Calculated properties

According to r²SCAN+rVV10, the band of the P-H stretch of PH2 bonded to Si (2 modes per cell) at the reacting site after the step PH3(g) → PH2* + H* (at the two atoms of one dimer (bare Si and bare Si)) on clean 2×1-reconstructed Si(001) surface (2.4 nm² cell) (remark: the product may have lower forms) has a lowest harmonic frequency in the band of 2336 cm^-1 and a harmonic wavenumber of the highest mode in the band of 2356 cm^-1.
According to r²SCAN+rVV10, the band of the rock of CH3 bonded to Si (the 2nd highest in wavenumber of 3 such; 2 modes per cell) at the reacting site after the step N-H* + SiMe3(NMe2) → N-SiMe3* + HNMe2 on SiO$_2$(101) (α-cristobalite, 4.9 NH$_2$/nm²) (1.6 nm² cell) (remark: such values missed their lab check in r2SCAN+rVV10; one of several forms of this termination; the product may have lower forms) has a lowest harmonic frequency in the band of 759 cm^-1 and a harmonic wavenumber of the highest mode in the band of 785 cm^-1.
At the r²SCAN+rVV10 level, the band of the Si-N stretch of NH2 bonded to Si (mixed with the motion of the slab's own bonds; 2 modes per cell) at the reacting site before the step N-MoF5* + NH3 → N-MoF4(NH2)* + HF (earlier: MoF6 binds at N-H and loses F as HF; one surface proton had also moved) on β-Si$_3$N$_4$(0001) surface terminated with 6.0 NH$_2$ and 6.0 NH per nm² (1.5 nm² cell) (remark: such values missed their lab check in r2SCAN+rVV10) shows a lowest harmonic frequency in the band of 865 cm^-1 and a harmonic wavenumber of the highest mode in the band of 873 cm^-1.
According to r²SCAN+rVV10, the band of the antisymmetric deformation of CH3 bonded to C (mixed with the antisymmetric deformation of CH3 bonded to O; 4 modes per cell) at the reacting site after the step O-H* + Hf(MeCp)2Me(OMe) → O-Hf(MeCp)2(OMe)* + CH4 on hydroxylated α-Al2O3(0001), with 15.3 bridging OH per nm² (1.4 nm² cell) (remark: such values missed their lab check in r2SCAN+rVV10; the product may have lower forms) has a lowest harmonic frequency in the band of 1465 cm^-1 and a harmonic wavenumber of the highest mode in the band of 1505 cm^-1.
According to r²SCAN+rVV10, the band of the symmetric C-H stretch of CH3 bonded to N (the lower in wavenumber of 2 such; 2 modes per cell) at the reacting site after the step Ge-H* + Hf(NEtMe)4 → Ge-Hf(NEtMe)3* + HNEtMe on H-terminated Ge(100)-(2×1) (one H per dimer atom) (1.3 nm² cell) (remark: the product may have lower forms) has a lowest harmonic frequency in the band of 2902 cm^-1 and a harmonic wavenumber of the highest mode in the band of 2908 cm^-1.
At the r²SCAN+rVV10 level, the band of the skeletal bend at Hf bonded to F and six O (mixed with the skeletal bend at W bonded to five F and two O; Hf-O stretch of OH bonded to two Hf; the 3rd highest in wavenumber of 4 such; 2 modes per cell) at the reacting site after the step O-H* + WF6 → O-WF5* + HF on hydroxylated m-HfO$_2$($\bar{1}$11) (2.3 terminal OH and 2.3 μ-OH per nm²) (1.3 nm² cell) (remark: such values missed their lab check in r2SCAN+rVV10; the product may have lower forms; less sure, as it couples to atoms that were held) shows a lowest harmonic frequency in the band of 487 cm^-1, a harmonic wavenumber of the highest mode in the band of 510 cm^-1, a harmonic vibrational frequency for an electric field normal to the surface of 490 cm^-1 and an IR frequency in the harmonic approximation, with the E-field along the surface of 497 cm^-1.
At the r²SCAN+rVV10 level, the band of the Al-N stretch of NH2 bonded to Al (mixed with the motion of the slab's own bonds; 2 modes per cell) at the reacting site before the step N-H* + SiMe3(NMe2) → N-SiMe3* + HNMe2 on NH$_2$/H-terminated AlN(10$\bar{1}$0) (one NH$_2$ on each surface Al, one H on each surface N) (0.9 nm² cell) shows a lowest harmonic frequency in the band of 715 cm^-1, a harmonic wavenumber of the highest mode in the band of 737 cm^-1, a harmonic vibrational frequency for an electric field normal to the surface of 737 cm^-1 and an IR frequency in the harmonic approximation, with the E-field along the surface of 730 cm^-1.
According to r²SCAN+rVV10, the band of the O-H stretch of hydrogen-bonded OH bonded to Si (3 modes per cell) at the reacting site before the step O-H* + SiMe3(NMe2) → O-SiMe3* + HNMe2 on 4H-SiC(0001) with 1 ML of OH atop the surface Si atoms (1.0 nm² cell) (remark: an idealized termination) has a lowest harmonic frequency in the band of 3644 cm^-1 and a harmonic wavenumber of the highest mode in the band of 3657 cm^-1.